| formula | space group | case | method | remark | result |
|---|---|---|---|---|---|
| bare β-Ga2O3(010) | - | Cl atom (bonded to 2 Ga of the surface) of reacted ZrCl4 (split into Cl3Zr (on Ga and O) and Cl (on Ga)), coverage 0.73 per nm² | HSE06 ΔSCF on r2SCAN+rVV10 geometries | not checked against measurements; the surface is metastable, as it has a lower form; other products may be lower | Cl 2p3/2 BE shift (reference: Cl attached to Zr in ZrCl4 vapor) -0.34 eV |
| clean Ti(0001) | - | ordered monolayer of the phosphonic acid C10H6F17O3P (R-PO(OH)2 → RPO3H* + ½ H2, R = 1H,1H,2H,2H-perfluorodecyl) | optB88-vdW on rev-vdW-DF2 geometries | not checked against measurements; r2SCAN+rVV10's magnetism here may be an artefact; a small difference, which magnifies errors; at one density or more, a packing that reacted further is lower, so the layer may not last; at one density or more, without spin, though the layer may be magnetic | reaction energy per additional molecule as coverage goes from 2.25 to 2.69 nm⁻² (negative if favourable) -5.2 eV |
| adsorbed H atom on Si-terminated tetragonal WSi2(112) in the presence of preadsorbed O (7.2 atoms nm⁻²) | - | supercell area of 1.24 nm² | rev-vdW-DF2 | this method missed its lab check on clean surfaces; the surface itself rearranges; the layer rearranges into a lower form than its reference; the search may have missed a lower arrangement of the layer; may include a further rebuilding of the surface | formation energy w.r.t. H2 gas -0.48 eV; adsorption energy relative to that on the clean surface (positive = destabilized) 0.09 eV |
| m-HfO2 | - | N_{O}-Sn_{Hf} associate, charge 0, spin 1/2, on the O site with 3 Hf at a mean 2.08 Å, about C1 symmetry, nucleus: Sn with 5 O at 2.03 to 2.15 Å and 1 N at 2.06 Å, part of the defect, 2.06 Å from the atom with the most spin | r2SCAN on HSE06 geometries | this charge is never the stable one | spin-up minus spin-down electron count in the atom's Voronoi cell -0.004 electrons |
| amorphous indium gallium zinc oxide with an atomic ratio of In:Ga:Zn = 4:1:1 | - | O atom (bonded to 2 In, 1 Ga and 1 Zn; 3.16 Å from the defect) at interstitial H (charge -1; as a hydroxyl; nearest metals In at 2.4 Å, Ga at 2.5 Å, In at 2.5 Å, In at 2.6 Å and Zn at 2.7 Å) | r²SCAN | not checked against measurements; a learned potential made the glass; it may ionize in a larger cell; metals trap two of the electrons, and in HSE06 such forms are almost never as stable as charge +1; includes a lasting rearrangement of the glass; without the cell's charged background, about 0.2 eV higher per unit of positive charge; with the core hole its sign may differ | O 1s XPS binding energy shift (initial-state approximation) referenced to the mean of all O sites in the defect-free film -0.07 eV; initial-state contribution to the O 1s binding energy shift, referenced to the same atom with no defect present -0.22 eV |
| bulk InF3 | R-3c | etch reaction InF3(s) + 2 NMe3(g) → InF3(NMe3)2(g) | ωB97M-V//r2SCAN+rVV10 | only r2SCAN+rVV10 has a lab check's verdict | net reaction energy per atom removed 0.38 eV |
| AlN | P6_3mc, #186 | Ga on Al's site at the perfect basal screw dislocation, Burgers vector 1/3⟨11-20⟩, line along ⟨11-20⟩, core structure: shuffle set, in the middle of a six-membered ring, one defect per 12.4 Å of line | HSE06 on r2SCAN geometries | the same calculation in r2SCAN missed its lab check in Si | defect–dislocation binding energy for q = 0, positive for attraction 0.22 eV |
| ligand dissociation Ru(CH3C(O)CHC(CH2)O)* → Ru* + CH3C(O)CHC(CH2)O* on the mixed Al/Ru-terminated (110) face of RuAl | - | - | harmonic transition-state theory on rev-vdW-DF2 | this method missed its lab check on barriers; the saddle has no imaginary mode on a rigid slab | lg(k_fwd/s⁻¹) at 200 °C 5.6; lg(k_fwd/s⁻¹) at 300 °C 6.9; lg(k_fwd/s⁻¹) at 400 °C 7.9; log10 of the site-normalized backward rate constant in s⁻¹ at unit coverages, 300 °C 9.3 |
| interstitial H near the interface of Al2O3 on In-terminated InAs(001) | - | 0.1 Å into the amorphous Al2O3 from interface 2, the lower cation-terminated (001) face of InAs against Al2O3, bonded to 1 O at charge +1, bonded to 1 O at charge -1 | r²SCAN | one site in one model; one charge is only metastable; includes a wider rearrangement of the stack; the H stays a proton, with its electrons on the stack's own atoms; an unsure charge correction; the same calculation in HSE06 missed its lab check | defect transition level (+1/-1) above E_V of InAs 0.40 eV |
| gaseous Co(C9H18N)4 (C9H18N has SMILES CC(C)(C)C(=[N-])C(C)(C)C) | - | from the crystal with space group P-1, 2 formula units per primitive cell | r2SCAN on an unrelaxed geometry taken from a crystal | - | energy of the S = 1/2 state relative to the S = 3/2 state 35 kJ mol⁻¹; energy of the S = 5/2 state relative to the S = 3/2 state 127 kJ mol⁻¹ |
| Zn2SnO4 (P4122) with Mo/(Mo+Zn) = 3.12% (7.7×10²⁰ cm⁻³) | - | dopants: neutral and periodic, site neighbors: 6 O, lattice: undoped r2SCAN, SOC: off | LAK on r2SCAN geometries | not checked against measurements | E_F − E_C 0.928 eV |
| gaseous GeMe(OH) | - | name: hydroxo(methyl)germanium | binary-encounter-Bethe (BEB) theory on G0W0 levels//ωB97X-D3(BJ) | not checked against measurements | σ_ion (total, electron impact, 10 eV) 0.238 Å²; σ_ion (total, electron impact, 12 eV) 0.655 Å²; σ_ion (total, electron impact, 15 eV) 1.68 Å²; σ_ion (total, electron impact, 20 eV) 3.75 Å²; σ_ion (total, electron impact, 30 eV) 6.53 Å²; σ_ion (total, electron impact, 50 eV) 8.65 Å² |
| bilayer of GaSe-type GaInS2 (S-Ga-In-S from the bottom) on GaSe in AbbA AbbA stacking | - | sites labeled bottom to top, uppercase for anions and lowercase for cations, strained to the same lattice parameter | HSE06-D3(BJ) on r2SCAN+rVV10 geometries | not checked against measurements | ΔV (top vacuum − bottom vacuum) -375.8 mV |
| molecularly adsorbed cyclohexa-1,3-diene on platinum (111) | - | chd: 1,3-cyclohexadiene | rev-vdW-DF2 | - | shortest adsorbate-to-substrate C–Pt bond distance 2.11 Å; maximum C–C bond distance in the adsorbate 1.53 Å |
| vacant Si site near the interface between a SiO2 overlayer and Si0.75Ge0.25(001) constrained to the in-plane lattice of Si | - | Si0.75Ge0.25 side of interface 1, d = 3.5 Å | HSE06 | one site in one model; shallow levels aren't counted; a nearby site is lower; a lower state of another sort isn't counted; includes a wider rearrangement of the stack | stable charge state at the VBM of Si0.75Ge0.25 0.00 e; stable charge state for the Fermi level at the Si0.75Ge0.25 conduction band minimum -2 e |
| amorphous InGaZnO4 (a-InGaZnO4) | - | Ga atom (neighbours O at 1.79, 1.87 and 1.96 Å; nearest metal Zn at 2.92 Å; 3.05 Å from the defect) with the most spin in its sphere at an O vacancy holding one H (charge 0; as H on metal; the missing O was bonded to 3 In and 1 Zn; nearest metals Zn at 1.8 Å, In at 2.2 Å, In at 2.4 Å, In at 2.6 Å and Zn at 3.0 Å) | LAK on r2SCAN geometries | a learned potential made the glass; it may ionize in a larger cell; this form is never the stable one in HSE06 | local s spin magnetization inside the PAW sphere 0.138 electrons; spin-up minus spin-down p occupancy of the atom's PAW sphere 0.110 electrons; n_d↑ − n_d↓ in the atom's PAW sphere 0.004 electrons |
| gaseous Au(OH) | - | name: hydroxogold | binary-encounter-Bethe (BEB) theory on G0W0 levels//ωB97X-D3(BJ) | not checked against measurements | σ_ion (total, electron impact, 10 eV) 0.0119 Å²; σ_ion (total, electron impact, 12 eV) 0.453 Å²; σ_ion (total, electron impact, 15 eV) 1.72 Å²; σ_ion (total, electron impact, 20 eV) 3.76 Å²; σ_ion (total, electron impact, 30 eV) 6.37 Å²; σ_ion (total, electron impact, 50 eV) 8.52 Å² |
| bixbyite In2O3 | - | N_{O}-V_{In} associate, on In bonded to 6 O at 2.19 Å on average, magnetization 1 μB per cell at charge +3 and 0 μB per cell at charge +2 | HSE06 + one-dimensional multiphonon theory | it has rearranged away from the named sites; one charge is never the lowest (negative U); the same atoms are lower as another defect; other routes probably dominate; such values missed their lab check badly, and real capture can be far faster | electron capture cross-section σ_n at 300 K via direct multiphonon emission, defect charge q = +3 before capture 9.2e-18 cm²; electron capture cross-section σ_n at 150 K via direct multiphonon emission, defect charge q = +3 before capture 7.4e-19 cm²; electron capture cross-section σ_n at 450 K via direct multiphonon emission, defect charge q = +3 before capture 6.3e-17 cm²; direct multiphonon electron capture coefficient at 300 K for the defect in charge state +3 2.3e-10 cm³/s; E_σ for electron capture near 300 K, initial charge state q = +3 0.12 eV |
| α-quartz SiO2(10-10) with 7.6 vicinal silanols per nm² | - | etch step (*O)3Si(OH) + HF(g) + HF(g) → (*O)2SiF(OH) + *OH + HF(g) (HF breaking the Si-O back bond, with a second HF as the proton's relay), cell area 1.31 nm² | transition-state theory on RPBE//r2SCAN+rVV10 | r2SCAN+rVV10 missed its lab check on barriers; the products lie above the transition state; this method's largest rise lies between other states | log₁₀ of the surface reaction rate constant k (s⁻¹) from the adsorbed state at 25 °C -26.4; log₁₀ of the surface reaction rate constant k (s⁻¹) from the adsorbed state at 250 °C -10.1; log₁₀ of the surface reaction rate constant k (s⁻¹) from the adsorbed state at 600 °C -1.5 |
| decomposition of surface-bound SiBr4 to surface-bound SiBr3 and bromine adatom on Mo(111) | - | - | harmonic transition-state theory on rev-vdW-DF2 | this method missed its lab check on barriers; it probably has a faster way to split; no saddle, as the path falls straight to the products; a reactant or product has no intact minimum; further bonds break past the saddle | log10 of the site-normalized backward rate constant in s⁻¹ at unit coverages, 300 °C -23.2 |
| amorphous indium gallium zinc oxide with an atomic ratio of In:Ga:Zn = 2:1:1 | - | O atom (bonded to 3 In and 1 Ga; to 2 In and 1 Ga without the defect; 3.04 Å from the defect) at an O vacancy with one H 3.4 Å away (charge -1; as H on metal; the missing O was bonded to 3 In and 1 Zn; the metals nearest to the vacant site are Ga at 1.6 Å, In at 1.7 Å, In at 2.4 Å, Zn at 3.0 Å and In at 3.6 Å) | HSE06 on r2SCAN geometries | such values missed their lab check; a learned potential made the glass; metals trap two of the electrons, and in HSE06 such forms are almost never as stable as charge +1 | electric quadrupole coupling constant C_Q of the O-17 nucleus 4.28 MHz |
| GaN(10-10), with one F on each top Ga and one H on each top N, after adsorbing 1.0 HF per nm² | - | reaction HF(g) → HF(surface, split or whole), 0.99 nm² cell | RPBE//r2SCAN+rVV10 | not checked against measurements | mean reaction energy between zero coverage and this coverage -0.18 eV |
| MgO | - | N_{O}-Sc_{Mg} associate, q = 0, C_4v | r²SCAN | - | bond length r(N–Sc) in the defect centre 1.998 Å; total magnetic moment (spin contribution) 0 μ_B |
| an N vacancy with added H near the interface of Al2O3 on GaN(0001) | - | 4.1 Å into the GaN from interface 1, the Ga face, (0001), of GaN against Al2O3 | TASK | one site in one model; shallow levels aren't counted; the passivant doesn't stay bonded at the defect | stable charge state at the VBM of GaN 2 e; stable charge state for the Fermi level at the GaN conduction band minimum 0.00 e |